PET-OMAD-S (machine-learned potential) run on Cu4 Te4 Ti1 in #121 finished: lowest zone-center optical phonon frequency (negative if imaginary) = 55.31 cm-1
DFT-PBEsol run on ordered In₀.₅Ga₀.₅N in #160 finished: lowest zone-center optical phonon frequency (negative if imaginary) = 62.68 cm-1